Calculated properties

With r²SCAN, we obtain for the (111) monoclinic double perovskite La$_{2}$MgHfO$_{6}$ surface an ionization potential of 6.05 eV.

With r²SCAN, we obtain for the (102) surface of SrCaCuScO3S [P4/nmm] an ionization potential of 2.91 eV.